Simulation summary

ωB97X-D3(BJ) gives the product complex for the gas-phase ligand-exchange reaction MoCl4 + Al(C2H5)3 → Mo(C2H5)Cl3 + Al(C2H5)2Cl (spin triplet) a Cl-Al Mayer bond order (extra bond between the reactants) of 0.55, a Hirshfeld charge of the first reactant fragment of -0.08 e and a Nα − Nβ on the first reactant fragment of 1.96.